First-principles data

RPBE run on single Cu adatom at a B step (with a triangular microfacet) of fcc Co(111) (remark: the same calculation in r2SCAN+rVV10 missed its lab check on metal adatoms) finished: adsorption energy at the step's foot, from the free atom (negative if bound) = -2.927 eV